First-principles data

| Formula | Symmetry | System | Functional | Remark | Result | experiment |
|---|---|---|---|---|---|---|
| YbRu2Ge2 (100) surface | #139 | 4.2 Å thick layer | r²SCAN+SOC | doubtful: the average over energy may be far from the value at the Fermi level itself, and can even change the other way | D(E) averaged from about 0.2 eV below to about 0.2 eV above E_F 2.605 states/eV per atom | - |
| MgIrP | #14 | - | GGA-PBEsol | - | bulk modulus 123 GPa | - |
| pyrochlore La2Sn2O7 | - | K_La defect, 1 of 8 replaced | r²SCAN+D3(BJ) | - | computed largest spacing between adjacent energy levels near the Fermi level 3.324 eV; computed E_gap (HOMO-LUMO) 0.000 eV | undoped La2Sn2O7 (pyrochlore, Fd-3m): band gap 4.3 eV |
| TcF2Cl2 | #65 | neutral V_Tc defect, 30 atoms per supercell | r²SCAN+rVV10 | - | maximum change in position of a host atom 1.025 Å | - |
| Mg2VRh5B2 | P4/mbm | neutral Mg vacancy, 40-atom cell | GGA-PBEsol | - | D(E) averaged from about 0.4 eV below to about 0.4 eV above E_F 0.410 states/eV per atom; net spin magnetization integrated over the cell 0.000 μ_B; max. atomic spin moment m_s 0.000 μ_B | - |
| W2TiMoTe8 | #25 | In_Ti defect, 1 of 4 replaced | r²SCAN+rVV10 | - | ΔE_sub 3.2 eV | - |
| Ni9SiSb2 | P4/mmm | neutral Si vacancy, 48-atom cell | r²SCAN | - | mean outward relaxation of the nearest neighbours around the defect 0.007 Å; maximum change in position of a host atom 0.098 Å | - |
| Y6C3BrCl5 | #8 | - | r²SCAN+D3(BJ) | - | average volume per atom 22 Å³/atom | - |
| PbZrF6 | #67 | - | PET-OMat-S (machine-learned potential) | - | average volume per atom 15 Å³/atom | - |
| SrNi3Si2 | P63/mmc | neutral Si vacancy, 36-atom cell, from the pure elements | r²SCAN | - | defect formation enthalpy ΔH_f 2.9 eV | - |
| L12 Pd3Sn | - | Au_Pd defect, 1 of 24 replaced | LDA | doubtful: it includes the strain energy of another functional's geometry | ΔE_sub 0.2 eV | - |
| NaNdO2 | #141 | - | GGA-PBEsol | - | average volume per atom 15 Å³/atom | - |
| MoMnFeAl (110) surface | #216 | 8.2 Å thick layer | r²SCAN | doubtful | surface formation energy 2.2 J m-2 | - |
| Li2BaSrBi2 | #164 | - | HSE12s | - | computed bandgap 0.9 eV | - |
| Si6CSn3Ge2 | #5 | - | SevenNet-0 (machine-learned potential) | - | average volume per atom 22 Å³/atom | - |
| TiSn3S3Se5 | #6 | - | LDA | - | computed minimum vertical band gap 0.329 eV | - |
| TaNbRu4Rh2 | #25 | neutral V_Ru defect (site 4 of 4), 32-atom supercell, referenced to the pure elements | GGA-PBEsol | - | defect formation enthalpy ΔH_f 2.3 eV | - |
| BeAl2SiN4 | I-42m | Sn substituting for Al, 1 in 16 | GGA-PBEsol | - | computed largest spacing between adjacent energy levels near the Fermi level 3.269 eV; computed E_gap (HOMO-LUMO) 0.000 eV | - |
| ScInW2O8 | #164 | - | LDA | - | elastic modulus C13 27.04 GPa; elastic modulus C33 51.50 GPa; elastic modulus C44 11.24 GPa; ν_VRH 0.338 | - |
| Sn2Se3Te | #6 | two-dimensional (2D) nanosheet, 2-layer slab | HSE06+D3 | doubtful | ionization potential 6.0 eV | - |
| Sr2ZnSb2 (100) surface | #36 | 9.2 Å thick layer | HSE | - | computed bandgap 1.1 eV | - |
| K3TaSeTe3 | #160 | Bi_Te defect, 1 of 12 replaced | GGA-PBEsol | doubtful: the moment doesn't fit the electron count, so bands are partly filled on this k-mesh | net spin magnetization integrated over the cell 0.834 μ_B; max. atomic spin moment m_s 0.214 μ_B | - |
| NbPt3S8 | P-3m1 | - | r²SCAN+D3(BJ) | - | average volume per atom 19 Å³/atom | - |
| Zr3RuFe2 | #123 | neutral V_Ru defect, 24-atom supercell, referenced to the pure elements | HSE | doubtful: it includes the strain energy of another functional's geometry | defect formation enthalpy ΔH_f 2.1 eV | - |